Simulation summary

We ran r2SCAN meta-GGA on a Zn atom (bonded to 5 O at 1.93 to 2.21 Å) in amorphous 3:2:1 indium-gallium-zinc oxide (melt-quench model no. 1, without defects) (remark: such values missed their lab check; a learned potential made the glass) and found that its ⁶⁷Zn NQCC (C_Q) is -16.6 MHz and its electric field gradient asymmetry parameter is 0.74.
When a Ge atom (in GeH; bonded to H, and to 3 Ru of the surface) of reacted GeH4 (split into GeH (on Ru) and 3 × H (on Ru)) on bare Ru(0001) slab (surface concentration Γ = 0.99 nm⁻²) is calculated with RPBE ΔSCF on r²SCAN+rVV10 geometries (remark: not checked against measurements; a 3p hole stands in for the 3d one; other products may be lower), the XPS chemical shift of Ge 3d5/2 vs. Ge bonded to 4 H in GeH₄(g) (adsorbate-free surface work function added) is -3.19 eV.
We ran r²SCAN+rVV10 on Au grown pseudomorphically on Ir(100) and found that its ε∥ vs. own fcc (100) (+ tensile, − compressive) is -6.5 %.
We ran r²SCAN+rVV10 on the (213̄0)-plane 180° domain wall of wz-BeO (IDB*-type boundary kinked every 2½ cells, advancing by displacement of its kinks) (remark: this method missed its lab check) and found that its expansion perpendicular to the domain wall is 2 pm.
When the tetragonal (P42/nmc) phase of HfO₂ doped with Er on 6.25% of cation sites, with 1.56% of the O sites vacant for charge compensation (Hf₃₀Er₂O₆₃ SQS supercell, one configuration, matched to the polar phase's (001) plane at -2% biaxial strain, own lowest-energy orientation) is calculated with r²SCAN+rVV10, the mean Born charge of erbium is 3.97 e, the mean Born charge of hafnium is 5.27 e and the mean Born charge of oxygen is -2.63 e.
When 4H hexagonal LaLuO3 (stress-free, space group P31c) is calculated with HSE06 on r²SCAN+rVV10 geometries (remark: not checked against measurements; the 4H hexagonal cell is probably only metastable; the 4H hexagonal cell's phonons weren't tested; 4f levels left out), the calculated band gap is 5.64 eV.
We ran r2SCAN meta-GGA on a selenium-for-oxygen substitution in monoclinic HfO₂ (O sublattice position coordinated by 3 Hf atoms, mean separation 2.08 Å, total spin magnetization 1 μB (charge state +1), 0 μB (charge state 0)) (remark: it has rearranged away from the named sites; one charge is never the lowest (negative U); such barriers missed their lab check, and real ones can be far lower) and found that its ΔEb for e⁻ capture (Marcus), initial charge state +1 is 1.32 eV.
We ran r²SCAN+rVV10 on the reaction Si2H6(g) → SiH3* + SiH3* (dissociative adsorption) at the two atoms of one dimer (bare Si and bare Si) on otherwise H-covered Si(001)-2×1, with one Sn atom just under the site (2.36 nm² cell) and found that its zero-point energy correction to the activation energy from the adsorbed state is -0.07 eV, its difference in zero-point energy between the transition state and the separated reactants is -0.04 eV, its ΔE_ZPE of adsorption, prior to reaction is 0.03 eV and its change in zero-point energy from the separated reactants to the product is 0.04 eV.
When vacancy-assisted copper migration in ZrC (Fm3̄m, cubic) (Zr-site substitutional–vacancy pair, vacancy also on the Zr site) is calculated with r2SCAN meta-GGA, the Bader charge on Cu in the most stable configuration is 0.34 e, the Cu magnetic moment in the lowest-energy configuration is 0.0 μB, the ground-state relaxation volume is -6.2 Å³ and the d_min(Cu-C) in the lowest-energy configuration is 2.13 Å.
We ran HSE06 hybrid DFT on a hole-induced peroxide defect (self-trapped holes, net charge +2) in underdense amorphous InGaZnO₄ (4.75 g/cm³) (on atoms within a few Å of an O site at the top of the valence band, originally bonded to Ga at 1.85 Å, Zn at 1.99 Å, In at 2.07 Å, Fermi level at the conduction band minimum, against the perfect film) (remark: a learned potential made the glass; not checked against measurements, and a related check on crystals missed; one site in one model) and found that its E^f (q = +2) is 3.77 eV.
When CO on the mixed cobalt/silicon-terminated CoSi₂ (110) surface is calculated with detailed balance with unit sticking on r²SCAN+rVV10//rev-vdW-DF2 (remark: the same calculation in rev-vdW-DF2 missed its lab check on binding energies), the log10 of the rate constant for desorption in s⁻¹ at 200 °C is -3.2, the log10 of the rate constant for desorption in s⁻¹ at 300 °C is 0.1 and the log10 of the rate constant for desorption in s⁻¹ at 400 °C is 2.4.
We ran r2SCAN meta-GGA on an O atom (bonded to 1 In, 1 Ga and 2 Zn at 1.84 to 2.62 Å) in amorphous In-Ga-Zn oxide (In:Ga:Zn = 1:3:2) (defect-free, quenched sample 5) (remark: such values missed their lab check; a learned potential made the glass) and found that its nuclear quadrupole coupling constant C_Q of ¹⁷O is -2.80 MHz and its electric field gradient asymmetry parameter is 0.68.
When the reaction Ru(PhEt)(Et-chd) → Ru(PhEt)* + Et-chd (Ru(PhEt)(Et-chd) = (1-ethyl-1,4-cyclohexadiene)(ethylbenzene)ruthenium) on hydroxylated monoclinic ZrO₂ (1̄11) surface with a bridging OH density of 4.5 nm⁻² (surface cell area 1.33 nm², p = 10 Pa) is calculated with transition-state theory on r²SCAN+rVV10 (remark: this method missed its lab check on sticking probabilities; a lower path may exist; a structure isn't fully relaxed; with estimated vibrations), the Arrhenius parameter Ea for the rate constant from the adsorbed state at 250 °C is 2.22 eV, the log10 of the prefactor of the reaction from the adsorbed state in s⁻¹ at 250 °C is 12.9, the log10 of the first-order rate constant for reaction of the adsorbed species, in s⁻¹, at 250 °C is -8.6, the log kb (base 10, backward reaction, s⁻¹) at 250 °C is -1.0 and the log10 of the reaction probability per surface collision at 250 °C is -17.0.
When the reaction Ir(EtCp)(cod)* → Ir(cyclo[CCH2CH2CHCHCH2CH2CH])(EtCp)* + H* on Ir(111) precovered with 0.6 (EtCp) per nm² (1.61 nm² cell, cod: 1,5-cyclooctadiene) is calculated with RPBE//rev-vdW-DF2 (remark: the reactant is unbound in this method, so this means little), the activation energy (Ea) relative to the adsorbed reactant state is 0.94 eV.
When the reaction CdCl* + F* → Cd vacancy + CdFCl(g) at a top Cd atom (originally bonded to 7 F) on (111) CdF₂ (lateral cell area of 1.50 nm²) is calculated with ωB97M-V//r²SCAN+rVV10 (remark: not checked against measurements), the energy change on desorption of the etch product is 4.61 eV.
We ran r²SCAN+rVV10 on the ligand transfer F* + BCl3 → Cl* + BFCl2, which hands Cl to a top Si atom (originally bonded to 3 N and 1 F) on F/NH-terminated β-Si₃N₄(0001) (6.0 F/nm², 6.0 NH/nm²) (lateral cell area of 1.50 nm²) and found that its equilibrium length of the newly formed Cl-Si bond in the optimized product structure is 2.07 Å.
When the reaction Hf* + 4 F* + 3 Sn(acac)2(g) → Hf vacancy + HfF(acac)3(g) + 3 SnF(acac)(g) at a top Hf atom (originally bonded to already come out onto the surface, 6.3 Å from its site, and has 6 F) on fluorinated m-HfO₂(1̄11), F areal density 18.3 × 10¹⁴ cm⁻² (1.31 nm² supercell with the surface rebuilt) is calculated with RPBE//r²SCAN+rVV10 (remark: r2SCAN+rVV10 missed its lab check on which materials etch; the surface has many rebuilt forms, and lower ones may exist; the surface is metastable, as it has a lower form), the overall reaction energy, normalised to the number of atoms removed is 0.32 eV.
When HfO₂:(V,N) in the polar Pca2₁ phase, 3.12% cation-site V and 1.56% anion-site N (unstressed, a single quasi-random Hf₃₁VO₆₃N supercell, uniform P reversal in which polar and spacer layers trade places) is calculated with DFT-LDA (remark: the same calculation in r2SCAN+rVV10 missed its lab check; real films switch at far lower fields), the Ec,int from the path's maximum slope, forward direction is 19.9 MV/cm and the ideal coercive field from the steepest point of the switching energy profile, backward is 18.5 MV/cm.
We ran PBE0-D3(BJ) on r²SCAN+rVV10 geometries on the reaction Si-N + H2 → Si-H + H-N of one molecule with one Si-N bond in hydrogenated amorphous silicon nitride (SiN:H) with 20% H (modelled as Si44N62H26) (at one 1.78 Å bond picked for a low product, with the attacked Si bonded to 4 N, and the leaving N to 3 Si at angles of 124° and 124° to the bond) (remark: the same calculation in r2SCAN+rVV10 missed its lab check on reaction energies; the glass is a bond-switching model) and found that its ΔrE relative to the infinitely separated molecule and glass, negative if exoergic is -0.91 eV.
When diffusion of interstitial iodine in Rh (Fm3̄m, cubic) (pathway passes through substitutional I on the Rh site, with the Rh atom kicked out) is calculated with PBEsol on rescaled r²SCAN geometries (remark: not checked against measurements; the small cell strains the interstitial, raising its energy; the small cell strains the saddle, raising its energy; the barrier differs much at the rougher settings that chose the path), the activation barrier for 3D migration neglecting zero-point vibrational energy is 0.83 eV and the 3D diffusion barrier with r2SCAN zero-point correction is 0.80 eV.
We ran ωB97X-D3(BJ) on gaseous Mn(MeCp)(CO)3 (name: tricarbonyl(methylcyclopentadienyl)manganese) and found that its Hirshfeld charge on Mn is 0.01 e, its Hirshfeld charge on the MeCp ligand is 0.11 e and its Hirshfeld charge q(CO) of each carbonyl ligand is -0.04 e.
When a complex of the hydrogen interstitial and germanium on a lattice site in diamond cubic Si (charge 0, spin 1/2, about C3v symmetry, nucleus: Si with 4 Si at 2.35 to 2.36 Å, 5.75 Å from the atom with the most spin, mean of 3 alike) is calculated with r²SCAN on HSE06 geometries (remark: this charge is never the stable one; probably depends on the cell's size), the Voronoi spin population of the atom is 0.003 electrons.
We ran r²SCAN molecular dynamics on a recoiling Ge atom in Ge (Fd-3m) (bonded to 4 Ge, 144-atom cell at 0 K, kicked along [-1 0.19 0], 47° from pointing at a bonded neighbour, on a line that passes 1.5 Å from the Ge atom 4.5 Å ahead) and found that its max. KE of any other atom (E_PKA = 6.91 eV) is 1.1 eV, its max. KE of any other atom (E_PKA = 8.29 eV) is 1.8 eV, its max. KE of any other atom (E_PKA = 9.95 eV) is 1.3 eV, its max. KE of any other atom (E_PKA = 11.9 eV) is 1.5 eV, its max. KE of any other atom (E_PKA = 14.3 eV) is 1.6 eV and its max. KE of any other atom (E_PKA = 17.2 eV) is 2.4 eV.
When the second intermediate formed during Si–N scission of the Si3N4 model cluster Si(NH₂)₃-NHSiH₃ by OH⁻ in water (3 further explicit waters, etchant at 1 mol/L, associative path; at this point: adduct) is calculated with B3LYP-D4/C-PCM, the internuclear distance of the scissile Si–N bond to the leaving group is 2.163 Å, the internuclear separation R(Si–O) of the new bond is 1.743 Å and the ∠(new ligand–central atom–leaving group) is 179 deg.
When a complex of the hydrogen interstitial and an oxygen-for-nitrogen substitution in 2H-AlN (charge +1, spin 1/2, about Cs symmetry, nucleus: Al with 4 N at 1.88 to 1.90 Å, 4.01 Å from the atom with the most spin) is calculated with HSE06 hybrid DFT (remark: this charge is never the stable one; the isotropic part lacks core polarization), the ²⁷Al principal hyperfine constant Aii (smallest in magnitude) is 18.5 MHz, the intermediate-magnitude principal value of the ²⁷Al hyperfine tensor is 18.5 MHz and the ²⁷Al principal hyperfine constant Aii (largest in magnitude) is 25.0 MHz.
We ran r²SCAN+SOC on δ-TaN (Fm3̄m, cubic) (remark: not checked against measurements; the lattice has imaginary phonons at 295 K in one or more functionals) and found that its spin-summed Fermi surface area is 62.2 Å⁻², its mean Fermi velocity vF is 10.9 ×10⁵ m/s and its g(EF), electronic density of states per atom at the Fermi level is 0.385 states/(eV atom).
We ran r²SCAN+rVV10 on a surface O atom (bonded to Si, and to Ta of the adsorbate; level with the adsorbate-free surface's top heavy atom; one of 2 alike) beside the adsorbed product of the step O-H* + O-TaCl4* → (O)2TaCl3* + HCl (earlier: TaCl5 binds at O-H and loses Cl as HCl) on a-SiO₂ (4.1 OH/nm²) (surface concentration Γ = 0.69 nm⁻²) (remark: one small patch, and a learned potential made the glass; the surface is metastable, as it has a lower form; the product may have lower forms) and found that its oxygen–silicon bond length is 1.61 Å and its O–Ta bond length to the adsorbate is 1.89 Å.
When the gas-phase ion-pair formation e⁻ + RuCpH(CO)2 → RuH(CO)2⁺ + Cp⁻ + e⁻ is calculated with B2GP-PLYP-D3(BJ)//ωB97X-D3(BJ) (remark: not checked against measurements), the thermochemical threshold at 0 K is 10.58 eV.
We ran ωB97M-V/SMD//B3LYP-D4 on aqueous Sn-O scission with OH⁻ as the etching species (Sn(OH)₂F-OSn(OH)₃ cluster for SnO₂) (3 additional explicit water molecules, 1 M etchant, hydrolysis) (remark: this method missed its lab check; the metal has fewer neighbors than in many solids, so may react far more easily than its film; the metal may hold too few waters; ωB97M-V's barriers on metals are below measured ones; forms with a further bridge, which can be much lower, were left out) and found that its ΔG‡ component at 25 °C from the electronic energy in vacuum is 35.5 kJ mol⁻¹, its implicit-solvent correction to the activation free energy at 25 °C is 10.4 kJ mol⁻¹, its ΔZPE‡ at 25 °C is -1.5 kJ mol⁻¹, its ΔH_therm contribution to ΔG‡(25 °C) is -3.5 kJ mol⁻¹ and its −TΔ‡S (25 °C) is 7.2 kJ mol⁻¹.
We ran RPBE on the Σ11 (441)/(-2-25)[1-10] asymmetric tilt grain boundary in CsCl-type IrAl (remark: not checked against measurements) and found that its grain-boundary energy, γGB is 1.258 J/m2.
We ran RPBE-D3//r²SCAN+rVV10 on ClF₃ on clean β-Ga₂O₃(010) (molecular adsorption, coverage 0.73 nm⁻²) (remark: not checked against measurements; the surface is metastable, as it has a lower form; at best metastable, as a reacted form is lower in r2SCAN+rVV10) and found that its E_slab+ads − E_slab − E_ads,free is -0.75 eV.
We ran HSE06 on r²SCAN geometries on an O atom (bonded to 1 In and 3 Zn; 3.10 Å from the defect) at interstitial H (charge -1; as a hydroxyl; nearest metals Zn at 2.5 Å, Zn at 2.6 Å, In at 2.6 Å, In at 2.8 Å and Ga at 2.8 Å) in amorphous 2:1:1 indium-gallium-zinc oxide (remark: such values missed their lab check; a learned potential made the glass; metals trap two of the electrons, and in HSE06 such forms are almost never as stable as charge +1; includes a lasting rearrangement of the glass; the sign means little, as η is near 1) and found that its nuclear quadrupole coupling constant C_Q of ¹⁷O is -1.64 MHz.